{"formula": "Cs2SeO4", "sg": "Pnma", "xc": "DFT-r2SCAN", "magnetic moment per atom [μB/atom]": 0.00}
{"formula": "La3Yb3Sb4", "sg": "#129", "xc": "DFT-r2SCAN", "magnetic moment per atom [μB/atom]": 0.00}